DFT results

Mn₃SeS₂ in I4/mmm, transition: Néel by r2SCAN linear response => mean-field T_N from linear-response exchange constants 223 K, Weiss constant θ from linear-response J_ij -442 K, spin-wave bandwidth (linear response) 31 meV, spin-wave velocity v_sw from linear-response theory 14.2 km/s
AlCrO₃ in R-3, transition: Néel by r2SCAN linear response, mean field => mean-field T_N from linear-response exchange constants 430 K
alabandite (manganese sulfide), transition: Néel by r2SCAN linear response, mean field => mean-field T_N from linear-response exchange constants 255 K